Calculated properties

Formula & Symmetry & Case & Method & Remark & Result & lab value \\
\hline
trigonal GeBiGa₃Te₇ & P3m1, No. 156 & lattice parameters set to GeBiSb₃Te₇ values & LDA & - & near-Fermi-level density of states (DOS, window half-width ≈ 0.4 eV) 0.398 states/eV per atom & - \\
orthorhombic tungsten molybdenum rhenium sulfide (WMo₂ReS₈) & Pmm2, No. 25 & uniaxially strained by +2% along [100] & GFN1-xTB (tight binding) & doubtful: it relaxed to a cell whose proportions differ from the given one's by over 8% & near-Fermi-level density of states (DOS, window half-width ≈ 0.4 eV) 0.208 states/eV per atom; strain energy Es 2.435 meV atom⁻¹; uniaxial stress (tension positive) 2.284 GPa & - \\
orthorhombic ordered NbS₁.₅Te₀.₅ & Imm2, No. 44 & - & PBE+D3(BJ) & - & near-Fermi-level density of states (DOS, window half-width ≈ 0.4 eV) 0.683 states/eV per atom & - \\
antiperovskite Mn₃GaC & - & ISPIN = 1 & BLYP & - & near-Fermi-level density of states (DOS, window half-width ≈ 0.4 eV) 1.536 states/eV per atom & - \\
hexagonal sodium cadmium carbide (NaCdC₁₂) & P6/mmm, No. 191 & - & GFN1-xTB (tight binding) & - & near-Fermi-level density of states (DOS, window half-width ≈ 0.4 eV) 0.105 states/eV per atom; VRH shear modulus G 64.39 GPa; Young's modulus E in the Hill approximation 161.4 GPa; elastic stiffness constant C11 650.4 GPa; elastic stiffness constant C12 180.6 GPa; elastic stiffness constant C13 3.56 GPa & - \\
trigonal cobalt nickel silicide (CoNi₇Si₄) & P3̄m1, No. 164 & - & GGA-PBEsol & - & near-Fermi-level density of states (DOS, window half-width ≈ 0.4 eV) 0.577 states/eV per atom & - \\
orthorhombic tantalum molybdenum arsenide (TaMo₃As₄) & Cmc2₁, No. 36 & +2.25% shear, axes [001] and [010] & GGA-PBE & - & near-Fermi-level density of states (DOS, window half-width ≈ 0.4 eV) 0.611 states/eV per atom; strain energy Es 3.272 meV atom⁻¹; shearing stress 2.765 GPa & - \\
copper monoxide (CuO) & - & isolated sheet & GGA-PBE & - & near-Fermi-level density of states (DOS, window half-width ≈ 0.4 eV) 0.487 states/eV per atom & - \\
orthorhombic rhodium gallium arsenide (Rh₅Ga₂As) & Pbam, No. 55 & biaxially strained by +0.5% in the (100) plane & GGA-PBEsol & - & near-Fermi-level density of states (DOS, window half-width ≈ 0.4 eV) 0.541 states/eV per atom; strain energy Es 0.587 meV atom⁻¹; mean in-plane stress σ∥ (positive = tensile) 1.502 GPa & - \\
orthorhombic cesium silver indium hydride (Cs₄AgInH₈) & Cmmm, No. 65 & - & r²SCAN+rVV10 & doubtful & near-Fermi-level density of states (DOS, window half-width ≈ 0.4 eV) 0.359 states/eV per atom & - \\
trigonal Sc₂Ge₂Te₅ & P3̄m1, No. 164 & 0% unlike-species pairs, P3̄m1 ordering & LDA & - & near-Fermi-level density of states (DOS, window half-width ≈ 0.4 eV) 0.522 states/eV per atom & - \\
trigonal Ir₃Al intermetallic & P3̄m1, No. 164 & - & GGA-PBE & - & near-Fermi-level density of states (DOS, window half-width ≈ 0.4 eV) 0.737 states/eV per atom & - \\
trigonal Al₆N₅P & P3m1, No. 156 & - & RPBE & - & near-Fermi-level density of states (DOS, window half-width ≈ 0.4 eV) 0.072 states/eV per atom & - \\
orthorhombic Ti₂V₄TaNbSi₈ & Amm2, No. 38 & uniaxially strained by -2.4% along [100] & LDA & - & near-Fermi-level density of states (DOS, window half-width ≈ 0.4 eV) 0.631 states/eV per atom & - \\
orthorhombic Ni₅AuZn₆ intermetallic & Pmmm, No. 47 & uniaxially strained by +1% along [100] & PW91 & - & near-Fermi-level density of states (DOS, window half-width ≈ 0.4 eV) 0.344 states/eV per atom & - \\
tetragonal Fe₃SeTe₂ & P4mm, No. 99 & uniaxially strained by +3% along [100] & PBE+D3(BJ) & - & near-Fermi-level density of states (DOS, window half-width ≈ 0.4 eV) 0.736 states/eV per atom; spin polarization ratio near the Fermi energy 7.19 %; largest atomic spin magnetic moment 2.071 Bohr magnetons; strain energy Es 3.481 meV atom⁻¹; uniaxial stress (tension positive) 1.899 GPa & - \\
orthorhombic hafnium nickel silicide (Hf₂Ni₃Si₄) & Cmce, No. 64 & +3% biaxial (001) strain at constant perpendicular cell length & r²SCAN & - & near-Fermi-level density of states (DOS, window half-width ≈ 0.4 eV) 0.395 states/eV per atom; strain energy Es 29.81 meV atom⁻¹; mean in-plane stress σ∥ (positive = tensile) 11.24 GPa & - \\
orthorhombic iron monotelluride (FeTe) & Cmme, No. 67 & - & LDA & - & near-Fermi-level density of states (DOS, window half-width ≈ 0.4 eV) 0.871 states/eV per atom; largest atomic spin magnetic moment 1.643 Bohr magnetons & FeTe (P4/nmm): ordered moment = 2 μB (for Fe, approximate value, slight excess Fe, neutron diffraction) \\
monoclinic titanium ruthenium tungsten nitride (TiRuWN₃) & Pm, No. 6 & lattice parameters set to TiTaWN₃ values & LDA & - & near-Fermi-level density of states (DOS, window half-width ≈ 0.4 eV) 0.466 states/eV per atom & - \\
hexagonal ordered Ge₁.₅Si₀.₅C & P6₃/mmc, No. 194 & - & GGA-PBEsol & - & near-Fermi-level density of states (DOS, window half-width ≈ 0.4 eV) 0.270 states/eV per atom & - \\
tetragonal cobalt nickel silicide (Co₂Ni₃Si₁₀) & I4/mmm, No. 139 & - & GGA-PBEsol & - & near-Fermi-level density of states (DOS, window half-width ≈ 0.4 eV) 0.177 states/eV per atom & - \\
WSnS4 & Pmma & +1% uniaxial strain along [010], other dimensions held & PBE+D3(BJ) & doubtful & near-Fermi-level density of states (DOS, window half-width ≈ 0.4 eV) 0.311 states/eV per atom & - \\
trigonal lithium copper silicide (LiCu₃Si₂) & P3̄m1, No. 164 & - & GGA-PBEsol & - & near-Fermi-level density of states (DOS, window half-width ≈ 0.4 eV) 0.359 states/eV per atom & - \\
Ta3SnS6 & P63/mcm & -1% biaxial strain in the (11-20) plane & GGA-PBE & - & near-Fermi-level density of states (DOS, window half-width ≈ 0.4 eV) 0.252 states/eV per atom & - \\